First-principles data

Q: What does r²SCAN+rVV10 give for the reaction C=C + HCl → C(Cl)-CH of one molecule with one C=C bond in hydrogenated amorphous carbon (a-C:H) with 36% H (modelled as C96H54) (at one 1.34 Å bond picked for a low transition state, with the attacked C bonded to 3 C, and the double bond's other C to 1 H and 2 C at angles of 110° and 126° to the bond, in the product) (remark: the glass is a bond-switching model)?
A: The distance from the attacked C to the double bond's other C is 1.55 Å, the distance between the attacked C and the Cl of the molecule is 1.86 Å, the distance between the Cl of the molecule and the transferred H is 2.55 Å and the distance from the double bond's other C to the transferred H is 1.09 Å.